monoclinic Ba3Sr3As2PBr3 (space group Cm, monoclinic)
functional: GAM
remark: doubtful
average electron effective mass: 0.49 m₀

monoclinic Cs2SrSn2Se2S2 (space group C2/m, monoclinic)
functional: optB88-vdW
remark: doubtful
average electron effective mass: 0.52 m₀

trigonal BaSnV2O8 (space group P-3m1, trigonal)
functional: DFT-PBEsol
remark: doubtful
average electron effective mass: 3.16 m₀

K3H2Br (space group P-3m1)
functional: TASK
average electron effective mass: 0.59 m₀

tetragonal ordered CdSn0.5Si0.5P2 (space group I-42m, tetragonal)
functional: r²SCAN+SOC
remark: doubtful
average electron effective mass: 0.11 m₀

tetragonal CsRbS (space group P42/mmc, tetragonal)
functional: r²SCAN+rVV10
average electron effective mass: 0.36 m₀

monoclinic ordered Ba2PCl0.5Br0.5 (space group P2/m, monoclinic)
functional: DFT (r2SCAN)
remark: doubtful
average electron effective mass: 0.48 m₀

Li2Al2SSe3 (space group C2)
functional: DFT (r2SCAN)
average electron effective mass: 0.41 m₀